a-SiO₂ with a surface OH coverage of 4.1 per nm², reaction O-H* + MoO2Cl2 → O-MoO2Cl* + HCl at a full inhibitor layer of tris(dimethylamino)(methyl)silane (bound by SiMe(NMe2)3 + H* → SiC5H15N2* + C2H7N; 1.4 per nm²), 1.45 nm² supercell by r2SCAN+rVV10 (remark: not checked against measurements; one patch of a glass that a learned potential made; the slab has a lower form) → ΔETS (vs. separated reactants) 0.01 eV, energy barrier with respect to the adsorbed state 0.65 eV, reaction energy from the separated reactants to the adsorbed products -0.05 eV, ΔE, separated reactants → separated products 0.02 eV